DFT results

Calculations on Te(P) (next to 3 Al and 1 Ga) in ordered Ga0.5Al0.5P (R3m) (+4.5% biaxial strain in the (0001) plane (cubic {111}), 1 in 14 substituted) with SevenNet-l3i5 (machine-learned potential) yield a substitution energy of 0.01 eV.

With MACE-MPA-0 (machine-learned potential), we obtain for H(O) (next to 2 Ru) in Sr2TiRuO6 (P4/mmm) (site fraction 1/24) a substitution energy of 2.47 eV.

With MACE-MPA-0 (machine-learned potential), we obtain for Br(Se) in CdZn2S2Se (Imm2) (site fraction 1/5) a substitution energy of 0.07 eV.

Calculations on Si(Sb) in AsSbSe3 (Pnma) (site fraction 1/8) with optB86b-vdW (remark: doubtful: it includes the strain energy of another functional's geometry) yield a substitution energy of 0.77 eV.

Calculations on Hf(Ca) (next to 1 Bi, 8 Ca and 4 In) in Ca4InBi (P4mm) (site fraction 1/16) with rSCAN (remark: doubtful: it includes the strain energy of another functional's geometry) yield a substitution energy of 2.46 eV.

Calculations on Ni substituting for Cu in Cu2O (Pn-3m) (1 in 16) with DFT-r2SCAN yield a substitution energy of 0.38 eV.

With DFT-r2SCAN, we obtain for Mg(Zn) in Cd3ZnS2Se2 (P3m1) (site fraction 1/4) a substitution energy of -1.62 eV.

With DFT-r2SCAN, we obtain for Sb substituting for Pb in HPbOCl (Pnma) (1 in 8) (remark: doubtful: it includes the strain energy of another functional's geometry) a substitution energy of 2.12 eV.

Calculations on Ga(Al) in Ta3AlC2 (P63/mmc) (site fraction 1/8) with DFT-PBE (remark: doubtful: it includes the strain energy of another functional's geometry) yield a substitution energy of 0.12 eV.

With DFT-PBE, we obtain for Ti substituting for Hf (3-fold site) in Hf8C5 (R-3m) (1 in 16) a substitution energy of 0.11 eV.

With PET-MAD-S 1.6 (machine-learned potential), we obtain for Si substituting for B in GaAl2BP4 (Pmm2) (1 in 4) a substitution energy of -0.99 eV.

With PET-MAD-S 1.6 (machine-learned potential), we obtain for Sn(Ge) in NaAlGe (P4/nmm) (site fraction 1/8) a substitution energy of 0.39 eV.

With revTPSS, we obtain for As substituting for S (next to 2 Mo and 1 Re) in MoReS2Te2 (Imm2) (1 in 8) (remark: doubtful: it includes the strain energy of another functional's geometry) a substitution energy of 1.29 eV.

Calculations on S(P) in Li2Zn2PAs (R3m) (+1.2% biaxial strain in the (0001) plane (cubic {111}), 1 in 4 substituted) with PBE+D3 (remark: doubtful: it includes the strain energy of another functional's geometry) yield a substitution energy of 0.07 eV.

Calculations on Zr(La) in LaYCu2Sb4 (P4mm) (site fraction 1/4) with DFT (LDA) (remark: doubtful: it includes the strain energy of another functional's geometry) yield a substitution energy of 1.74 eV.

Calculations on Si substituting for C (site 3 of 3) in Hf2Ti4C3N3 (P1) (1 in 6) with PET-MAD-S 1.6 (machine-learned potential) yield a substitution energy of 3.38 eV.

Calculations on Sb substituting for W (next to 4 Se, 2 Te and 2 W) in W3MoSe4Te4 (Pm) (1 in 6) with DFT-r2SCAN (remark: doubtful: it includes the strain energy of another functional's geometry) yield a substitution energy of 2.51 eV.

Calculations on Hg substituting for Ga (site 3 of 4) in InGa4Sb5 (Cm) (1 in 12) with PET-MAD-S 1.6 (machine-learned potential) yield a substitution energy of 0.78 eV.

Calculations on F(O) (site 3 of 3) in ordered Mg0.8Zn0.2O (R-3m) (site fraction 1/20) with DFT-PBEsol yield a substitution energy of 1.38 eV.

With DFT-PBE, we obtain for Sb(S) (next to 1 Cd and 3 Zn) in Cd3Zn2S3Se2 (Cm) (site fraction 1/9) (remark: doubtful: it includes the strain energy of another functional's geometry) a substitution energy of 2.89 eV.

Calculations on Zr(Hf) in orthorhombic perovskite SrHfO3 (Pnma) (site fraction 1/8) with DFT-PBEsol yield a substitution energy of 0.23 eV.

With rSCAN, we obtain for Si(As) (site 1 of 3) in ordered GaP0.5As0.5 (Pm) (site fraction 1/6) (remark: doubtful: it includes the strain energy of another functional's geometry) a substitution energy of 1.76 eV.

With optB88-vdW, we obtain for a vanadium atom occupying a molybdenum lattice site (site 1 of 2) in CaPbMo2O8 (I-4) (site fraction 1/4) (remark: doubtful: it includes the strain energy of another functional's geometry) a substitution energy of 0.52 eV.

With DFT-PBEsol, we obtain for N substituting for O in K2TaSbO6 (Fm-3m) (1 in 24) a substitution energy of 5.09 eV.